Calculated properties

gaseous IrH2F2⁺ (triplet, rearranged, cation of: difluorodihydridoiridium) was studied in ωB97X-D3(BJ), where its shortest Ir–H distance equals 1.534 angstrom and its shortest Ir–F distance equals 1.805 angstrom.